Computed values

In2O3 in the Ia-3 structure with 1.04% substitution of O by Br (4.8×10²⁰ cm⁻³) (neutral dopants arranged periodically, fixed undoped r2SCAN cell, without spin-orbit interaction) was studied in TASK on r2SCAN geometries (remark: the same calculation in HSE06 missed its lab check), where its theoretical host band gap change from the same number of free electrons alone (jellium countercharge, no dopant atoms) equals -0.025 eV, its optical band gap widening (undoped host, same electron concentration, jellium background) equals 0.746 eV, its optical mass of the pristine host at the same free-electron density with compensating jellium equals 0.344 mₑ and its unscreened plasma frequency of the undoped host with the same number of electrons in a jellium background equals 1.38 eV. 2H-WSe2 (P63/mmc) doped on the Se site to Br/(Br + Se) = 6.25% (2.0×10²¹ cm⁻³) (layered crystal in bulk form, neutral dopant superlattice, r2SCAN+rVV10 cell parameters of the undoped host, SOC excluded) was studied in LAK on r2SCAN+rVV10 geometries (remark: the same calculation in HSE06 missed its lab check), where its theoretical host band gap change from the same number of free electrons alone (jellium countercharge, no dopant atoms) equals 0.000 eV. Within LAK on r2SCAN geometries, anatase TiO2 (I41/amd) with H on 0.781% of the O sites (4.6×10²⁰ cm⁻³) (periodic array of neutral dopants, at the undoped r2SCAN lattice, no spin-orbit coupling) (remark: the same calculation in HSE06 missed its lab check) is found to have a theoretical host band gap change from the same number of free electrons alone (jellium countercharge, no dopant atoms) of 0.021 eV, an optical mass of the pristine host at the same free-electron density with compensating jellium of 0.802 mₑ and an unscreened plasma frequency of the undoped host with the same number of electrons in a jellium background of 0.886 eV. Within r2SCAN, AlAs (F-43m) with C on 3.12% of the As sites (6.8×10²⁰ cm⁻³) (periodic array of neutral dopants, at the undoped r2SCAN lattice, no spin-orbit coupling) (remark: the same calculation in HSE06 missed its lab check) is found to have a theoretical change in Eg on adding as many holes to the undoped host in jellium of 0.025 eV, an optical mass of the pristine host at the same hole density with compensating jellium of 0.554 mₑ and an unscreened plasma energy of the pristine host with as many holes and a uniform compensating background charge of 1.30 eV. Within TASK on r2SCAN geometries, InGaZnO4 (R3m) with [Si_Zn] = 4.9×10²⁰ cm⁻³ (4% of all Zn sites) (Ga and Zn on separate crystal planes, periodically arranged neutral dopants, cell fixed to the undoped r2SCAN one, site point group m, spin-orbit interaction omitted) (remark: the same calculation in HSE06 missed its lab check) is found to have a theoretical host band gap change from the same number of free electrons alone (jellium countercharge, no dopant atoms) of -0.027 eV, an optical band gap widening (undoped host, same electron concentration, jellium background) of 1.041 eV, an optical mass of the pristine host at the same free-electron density with compensating jellium of 0.417 mₑ and an unscreened plasma frequency of the undoped host with the same number of electrons in a jellium background of 1.80 eV. Within TASK on r2SCAN geometries, heavily doped GaP (F-43m) with 1.56% substitution of P by C ([C] = 3.9×10²⁰ cm⁻³) (neutral dopants arranged periodically, fixed undoped r2SCAN cell, without spin-orbit interaction) (remark: the same calculation in HSE06 missed its lab check) is found to have a theoretical change in Eg on adding as many holes to the undoped host in jellium of 0.012 eV, an optical mass of the pristine host at the same hole density with compensating jellium of 0.424 mₑ and an unscreened plasma energy of the pristine host with as many holes and a uniform compensating background charge of 1.12 eV. S-doped BAs (F-43m, 3.12% of As sites substituted, 1.1×10²¹ cm⁻³) (neutral dopants arranged periodically, fixed undoped r2SCAN cell, without spin-orbit interaction) was studied in r2SCAN (remark: the same calculation in HSE06 missed its lab check), where its theoretical host band gap change from the same number of free electrons alone (jellium countercharge, no dopant atoms) equals -0.010 eV, its optical mass of the pristine host at the same free-electron density with compensating jellium equals 0.372 mₑ and its unscreened plasma frequency of the undoped host with the same number of electrons in a jellium background equals 2.06 eV. heavily doped GaP (F-43m) with 3.12% substitution of Ga by Zn ([Zn] = 7.7×10²⁰ cm⁻³) (neutral dopants arranged periodically, fixed undoped r2SCAN cell, without spin-orbit interaction) was studied in LAK on r2SCAN geometries (remark: the same calculation in HSE06 missed its lab check), where its theoretical change in Eg on adding as many holes to the undoped host in jellium equals 0.021 eV, its optical mass of the pristine host at the same hole density with compensating jellium equals 0.489 mₑ and its unscreened plasma energy of the pristine host with as many holes and a uniform compensating background charge equals 1.48 eV. Within r2SCAN, anatase TiO2 (I41/amd) with Cl on 1.56% of the O sites (9.1×10²⁰ cm⁻³) (periodic array of neutral dopants, at the undoped r2SCAN lattice, site symmetry m, no spin-orbit coupling) (remark: the same calculation in HSE06 missed its lab check; another form is close in energy, and other methods may prefer it) is found to have a theoretical host band gap change from the same number of free electrons alone (jellium countercharge, no dopant atoms) of 0.042 eV, an optical mass of the pristine host at the same free-electron density with compensating jellium of 0.880 mₑ and an unscreened plasma frequency of the undoped host with the same number of electrons in a jellium background of 1.20 eV. Ca-doped InAs (F-43m, 6.25% of In sites substituted, 1.1×10²¹ cm⁻³) (ordered neutral dopants, r2SCAN+rVV10 lattice parameters of the pristine host, spin-orbit coupling neglected) was studied in TASK on r2SCAN geometries (remark: the same calculation in HSE06 missed its lab check), where its theoretical change in Eg on adding as many holes to the undoped host in jellium equals 0.024 eV, its optical gap widening in a charged cell of the undoped host with as many holes and a uniform negative background equals 0.595 eV, its optical mass of the pristine host at the same hole density with compensating jellium equals 0.490 mₑ and its unscreened plasma energy of the pristine host with as many holes and a uniform compensating background charge equals 1.77 eV. Within r2SCAN, GaAlAs2 (P-4m2) with Be on 12.5% of the Al sites (1.4×10²¹ cm⁻³) (ordered alloy, periodic array of neutral dopants, at the undoped r2SCAN lattice, no spin-orbit coupling) (remark: the same calculation in HSE06 missed its lab check) is found to have a theoretical change in Eg on adding as many holes to the undoped host in jellium of 0.026 eV, an optical gap widening in a charged cell of the undoped host with as many holes and a uniform negative background of 0.409 eV, an optical mass of the pristine host at the same hole density with compensating jellium of 0.514 mₑ and an unscreened plasma energy of the pristine host with as many holes and a uniform compensating background charge of 1.92 eV. c-BN:Sn (F-43m) with Sn_B on 3.12% of B sites, 2.7×10²¹ cm⁻³ (neutral dopants arranged periodically, fixed undoped r2SCAN cell, without spin-orbit interaction) was studied in r2SCAN (remark: the same calculation in HSE06 missed its lab check), where its theoretical host band gap change from the same number of free electrons alone (jellium countercharge, no dopant atoms) equals -0.023 eV, its optical mass of the pristine host at the same free-electron density with compensating jellium equals 0.441 mₑ and its unscreened plasma frequency of the undoped host with the same number of electrons in a jellium background equals 2.88 eV.